First-principles data

BEEF-vdW gives a (010)-oriented surface of monoclinic YSc5S6 in C2/m, #12 (16.5 Å thick) (remark: doubtful: it includes the strain energy of another functional's geometry) a surface energy of 0.99 J/m².
CHGNet 0.3.0 (machine-learned potential) predicts that a (11-20)-oriented surface of rhombohedral AgRu in R-3m, #166 (8.1 Å thick) has a surface energy of 0.94 J/m².
r²SCAN predicts that the (110) surface of Ba2PN3 in Cmcm (5.5 Å film) has a surface energy of 0.85 J/m².
MACE-MPA-0 (machine-learned potential) predicts that the (10-10) surface of In2Sn7 in P-31m (14.8 Å film) has a surface energy of 0.32 J/m².
GGA-PBEsol gives the (001) surface of RhPt2 in I41/amd (11.6 Å film) a surface energy of 2.62 J/m².
DFT-LDA gives a (010)-oriented surface of monoclinic Ba2CaNbO6 in C2/m, #12 (11.9 Å thick) (remark: doubtful: it includes the strain energy of another functional's geometry) a surface energy of 1.15 J/m².
GGA-PBEsol gives a (10-10)-oriented surface of hexagonal MgNi3 in P63/mmc, #194 (8.9 Å thick) a surface energy of 1.60 J/m².
DFT-LDA predicts that a (110)-oriented surface of tetragonal Y4ScCu5 in P4/mmm, #123 (9.6 Å thick) (remark: doubtful: it includes the strain energy of another functional's geometry) has a surface energy of 1.32 J/m².
WC predicts that a (100)-oriented surface of monoclinic La2AlSi in P21/m, #11 (17.5 Å thick) (remark: doubtful: it includes the strain energy of another functional's geometry) has a surface energy of 1.13 J/m².
EAM (force field) predicts that a (10-10)-oriented surface of hexagonal Ti3Co2Au3 in P-62m, #189 (5.9 Å thick) has a surface energy of 1.51 J/m².
r²SCAN predicts that a (100)-oriented surface of tetragonal SrAg2GaGe in I4mm, #107 (6.7 Å thick) (remark: doubtful: it includes the strain energy of another functional's geometry) has a surface energy of 0.94 J/m².
HSE predicts that a (100)-oriented surface of tetragonal Mg2Ru2Sn in P4/mbm, #127 (9.9 Å thick) (remark: doubtful: it includes the strain energy of another functional's geometry) has a surface energy of 1.51 J/m².
HSE gives a (110)-oriented surface of fergusonite LaNbO4 (14.6 Å thick) a surface energy of 0.96 J/m².
r²SCAN predicts that the (110) surface of Ru5GeSi4 in P4/mmm (4.1 Å film) has a surface energy of 1.81 J/m².
SevenNet-0 (machine-learned potential) predicts that a (101)-oriented surface of tetragonal TaNb2Mo3 in P4/mmm, #123 (6.1 Å thick) has a surface energy of 2.88 J/m².
GGA-PBEsol predicts that a (110)-oriented surface of cubic WO2 in Fm-3m, #225 (13.8 Å thick) has a surface energy of 0.88 J/m².